According to r2SCAN, a Ga atom (bonded to 4 O; 2.94 Å from the defect) at an O vacancy (charge +2; the missing O was bonded to 2 In and 1 Zn; nearest metals In at 2.2 Å, Zn at 2.5 Å, Ga at 2.9 Å, In at 3.4 Å and Zn at 3.5 Å) in InGaZnO<sub>4</sub> quenched into the amorphous state at 3 K ps⁻¹ (remark: not checked against measurements; a learned potential made the glass; without the cell's charged background, about 0.2 eV higher per unit of positive charge; with the core hole its sign may differ) has an initial-state Ga 1s binding-energy shift (relative to its element's mean in the defect-free film) of 0.39 eV and an initial-state Ga 1s binding-energy shift (relative to the same atom without the defect) of 0.17 eV.